First-principles data

When Sb_Al in tetragonal ordered In0.5Al0.5P [P-4m2] is calculated with DD-RSH-CAM, the luminescence band width at 300 K for capture of an electron by the defect with charge +2 is 0.32 eV. We ran ωB97M-V/SMD//B3LYP-D4 on the third transition state in the aqueous cleavage of the Ge-Ge bond of Ge(GeH3)(OH)2-GeH3 (a cluster model of germanium) by OH⁻ (no further explicit waters, etchant at 1 mol/L, associative path; at this point: H transfer) and found that its IAO atomic charge at the Ge centre is 1.33 e and its partial charge on the leaving germanium from intrinsic atomic orbital analysis is -0.04 e. When the reaction Al* + 3 F* + 2 pyridine(g) → Al vacancy + AlF3(py)2(g) (py = pyridine) at a top Al atom (originally bonded to 5 F) on amorphous AlF3 (1.39 nm² cell) is calculated with rev-vdW-DF2//r2SCAN+rVV10 (remark: not checked against measurements; one site of one small amorphous model), the energy of the overall reaction per atom removed is 1.09 eV. We ran harmonic transition-state theory on rev-vdW-DF2 on the reaction Ni(tmeda)Cl2* + AlI3* → Ni(tmeda)Cl* + AlClI3* on Al-terminated Ni2Al3(10-11) (tmeda: tetramethylethylenediamine) (remark: this method missed its lab check on barriers; an adsorbate has partly split; further bonds break past the saddle) and found that its 300 °C reverse rate constant per site at unit coverages, log10(k/s⁻¹) is 9.3. When initially bare tetragonal SrTiO3(001), SrO-ended, after adsorbing 5.0 HBr per nm² (1.21 nm² cell) is calculated with r2SCAN+rVV10 (remark: a rebuilt layer, which a real surface needn't reach), the E_v of the slab's upper half relative to E_vac is -6.66 eV and the LUMO energy of the top half of the slab with respect to the vacuum level is -4.29 eV. When the ligand transfer F* + AlCl2(CH3) → Cl* + AlFCl(CH3), which hands Cl to a top Zr atom (originally bonded to 6 F) on (-111) face of β-ZrF4 (1.80 nm² cell) is calculated with r2SCAN+rVV10, the transition-state Bader charge of the reacting Zr atom is 2.84 e, the transition-state Bader charge of the reacting F atom is -0.83 e, the transition-state Bader charge of the reacting Al atom is 2.47 e and the transition-state Bader charge of the reacting Cl atom is -0.70 e. When an O atom (bonded to 1 In and 2 Ga; to 1 In, 2 Ga and 1 Zn without the defect; 2.90 Å from the defect) at an O vacancy holding two H (charge 0; as two H on metals; the missing O was bonded to 2 Ga and 1 Zn; nearest metals Ga at 1.8 Å, Ga at 2.4 Å, Zn at 2.6 Å, Ga at 3.0 Å and Ga at 3.6 Å) in amorphous phase of In-Ga-Zn-O with 1:4:1 cation stoichiometry is calculated with LAK on r2SCAN geometries (remark: such values missed their lab check; a learned potential made the glass; includes a lasting rearrangement of the glass), the C_Q (e²qQ/h) of ¹⁷O is -4.12 MHz. When the reaction OMe* → H2C=O* + H* (ligand's decomposition on a metal; following MeOH → OMe* + H) on clean Ta(110) (1.23 nm² cell) is calculated with r2SCAN+rVV10, the transition-state Bader charge of the reacting C atom is 0.31 e, the transition-state Bader charge of the reacting O atom is -1.26 e and the transition-state Bader charge of the reacting H atom is -0.23 e. We ran HISS on Ta_Ga in zincblende GaAs (net spin 1 μB at charge +1 and 2 μB at charge 0) (remark: such values missed their lab check) and found that its luminescence band width at 0 K for capture of an electron by the defect with charge +1 is 0.12 eV and its full width at half maximum of the emission band at 0 K for hole capture at charge 0 is 0.12 eV. When the V_N–Ti_Si complex in beta-Si3N4 (on the N site with 3 Si neighbours at a mean 1.73 Å, net spin 0 μB at charge +1 and 1 μB at charge 0) is calculated with hybrid DFT (HSE06) (remark: such energies were too low in their lab check), the vertical PL energy, conduction band electron captured by the defect at q = +1 is 3.11 eV, the vertical photoionization energy for electron emission from charge state 0 is 4.69 eV, the vertical emission energy for radiative hole capture at charge state 0 is 1.08 eV and the vertical excitation energy from the VBM to the defect level, initial charge state +1 is 2.65 eV. We ran TASK on r2SCAN+rVV10 geometries on a Pt(001) top electrode / P4mm BaTiO3(001) / SrO-terminated SrRuO3(001) bottom electrode stack under short-circuit conditions (17 cation planes thick, ending in TiO2, cubic perovskite SrRuO3 and fcc Pt strained to fit the film, abrupt single-domain model, polarized away from the top interface, reached by spontaneous reversal from the opposite polarity) (remark: not checked against measurements; sensitive to spin; a band edge is near the Fermi level in r2SCAN+rVV10, so carriers may spill into the film) and found that its E_⊥ in the film (normal to the film plane, negative if opposing P) is -0.7 MV/cm. When a bilayer of boron phosphide on WSSe (Se-W-S from the bottom) in AbA Ac stacking (sites lettered from the bottom, anions in capitals, strained to a common lattice) is calculated with optB86b-vdW (remark: not checked against measurements; sensitive to the choice of valence shells), the stacking energy relative to AbA Ba is 26.72 meV per unit cell and the perpendicular distance between facing atomic planes of neighbouring layers is 3.674 Å.